At the HSE06 level, Ir_In in bixbyite In2O3 (space group Ia-3, cubic) (charge +2, spin 1, on the In site with 6 O at a mean 2.18 Å, about Ci symmetry, nucleus: In with 6 O at 2.10 to 2.37 Å, 3.37 Å from the atom with the most spin, mean of 2 alike) (remark: the isotropic part lacks core polarization) shows an isotropic part of the ¹¹⁵In hyperfine interaction of 38.4 MHz and an axial component of the ¹¹⁵In hyperfine tensor, (A∥ − a_iso)/2 of 4.03 MHz.